Task: estimate the LDA (VWN) result for a sheet of LaH2I (space group P-3m1) (2 layers).
Answer: conduction-band effective mass 1.29 m_0

Q: What does r²SCAN give for the Cd_In defect (site 1 of 2) in AuCuIn2Te4 (space group I-4) (with 10% cadmium)?
A: The calculated electronic gap between occupied and empty levels is 0.000 eV.

Task: estimate the HSE12s result for Ag9Cu (space group Pmmm).
Answer: density of states within about 0.2 eV of the Fermi energy 0.233 states/eV per atom

Task: estimate the GGA-PBEsol result for the (110) surface of Rb2NaRuF6 (space group Fm-3m) (12.0 Å film).
Answer: work function φ 3.93 eV

Task: estimate the HSE06 result for a (100)-oriented surface of Cd2Hg2MgS5 (space group I-4m2) (4.1 Å thick).
Answer: calculated band gap 2.69 eV

Q: What does HSE03 give for the (101) surface of W2Mo (space group I4/mmm) (11.9 Å film)?
A: The calculated band gap is 0.00 eV.

Q: What does rVV10 give for the P_Sb defect in Bi2SSb2Te5 (space group P-1) (on 1 of 6 sublattice sites)?
A: The ΔE_sub is 0.88 eV.

Q: What does r²SCAN give for the (11-20) surface of CoPtNi2Si5 (space group P3m1) (3.7 Å film)?
A: The density of states within about 0.2 eV of the Fermi energy is 0.313 states/eV per atom, the degree of spin polarisation around E_F is -4.35 % and the largest local magnetic moment (spin contribution) is 1.589 Bohr magnetons.